[mBJ] chalcopyrite CdSiAs2 in I-42d: hole mass (harmonic mean over directions) = 0.234 m_e
[HSE06] trigonal Na2 S1 Se1 Sr1 in P3m1, 3:3 superlattice: hole mass (harmonic mean over directions) = 0.806 m_e
[r2SCAN] hexagonal ordered K0.5Na0.5YbSe2 in P-6m2, 1:1 superlattice: hole mass (harmonic mean over directions) = 0.501 m_e
[LMBJ] triclinic Ag1 H4 Li3 S2 Se2 in P1, 1:1 superlattice (remark: doubtful): hole mass (harmonic mean over directions) = 1.335 m_e
[r2SCAN] monoclinic Br2 Cs1 F4 Hf1 Rb1 in P2/m, 2:2 superlattice (remark: doubtful): hole mass (harmonic mean over directions) = 4.598 m_e
[mBEEF] orthorhombic As1 P1 Sn1 Zn1 in I212121, 1:1 superlattice: hole mass (harmonic mean over directions) = 0.147 m_e
[r2SCAN+D3(BJ)] monoclinic Lu1 S8 Ta2 Y1 in P2/m, 1:1 superlattice: hole mass (harmonic mean over directions) = 0.650 m_e
[r2SCAN] monoclinic Bi2 Lu1 O8 Y1 in C2, 1:1 superlattice: hole mass (harmonic mean over directions) = 3.127 m_e